crystal  space group  functional  remark  formation energy from the elements [eV/atom]
Sn3Pd2RhY2La  Amm2  DFT (r2SCAN)  -  -1.0
CdBa2Se3  Pnma  DFT (r2SCAN)  -  -1.9
VPtGa  P63/mmc  rMS-RPBEl  not the ground state; doubtful  -0.5
PdTa3  Cmmm  DFT (LDA)  doubtful: it includes the strain energy of another functional's geometry  -0.2
BiCu3S4  P-43m  hybrid DFT (HSE06)  doubtful: it includes the strain energy of another functional's geometry  -0.2
Be2ZnS2Se  C222  DFT (PBEsol)  -  -0.7
W2B3  Cmcm  DFT (PBEsol)  -  -0.3
C8H6N2O2S4  P-1  PBEsol+D3(BJ)  doubtful: it includes the strain energy of another functional's geometry  -0.2